{"formula": "thermal ALD of TaSi2 on Si-terminated TaSi2(10-12) from TaCl5, then SiH2I2", "case": "doses: 10 Pa for 2 s then 100 Pa for 10 s, with 5 s purges", "xc": "a mean-field microkinetic model on r2SCAN+rVV10//rev-vdW-DF2 (worse than guessing on published processes)", "remark": "this model missed its lab check; some by-products' volatility is assumed; no growth of TaSi2; that may be false, as this functional puts deposition too far uphill; not yet steady", "net GPC (Si, 100 °C) [atoms/nm²]": 0.00, "net GPC (Ta, 100 °C) [atoms/nm²]": 0.00}
{"formula": "thermal ALD of WSi2 on Si-terminated tetragonal WSi2(112) from W((CH3)3CN)2(N(CH3)2)2, then SiCl4, then H2", "case": "doses: 10 Pa for 2 s then 100 Pa for 10 s then 100 Pa for 10 s, with 5 s purges", "xc": "a mean-field microkinetic model on RPBE//rev-vdW-DF2 (worse than guessing on published processes)", "remark": "this model missed its lab check; growth from the precursor alone may be false; the model has no sink for the precursor's carbon, so any that stays limits growth; some by-products' volatility is assumed; saturation is unsure, as dense layers rebuild the surface; no growth of WSi2; that may be false, as this functional puts deposition too far uphill", "net GPC (Si, 400 °C) [atoms/nm²]": 0.00, "net GPC (W, 400 °C) [atoms/nm²]": 0.00}
{"formula": "thermal ALD of TiSi2 on Si-terminated C54-TiSi2(111) from Ti(N(CH3)2)2Cl2, then SiH4, then H2", "case": "doses: 10 Pa for 2 s then 100 Pa for 10 s then 100 Pa for 10 s, with 5 s purges", "xc": "a mean-field microkinetic model on r2SCAN+rVV10//rev-vdW-DF2 (worse than guessing on published processes)", "remark": "this model missed its lab check; growth from the precursor alone may be false; the model has no sink for the precursor's carbon, so any that stays limits growth; some by-products' volatility is assumed; saturation is unsure, as dense layers rebuild the surface; self-limited growth, with solid SiC favoured; the precursor alone deposits more if its residues can form a compound", "net GPC (Si, 400 °C) [atoms/nm²]": 0.31, "net GPC (Ti, 400 °C) [atoms/nm²]": 0.16}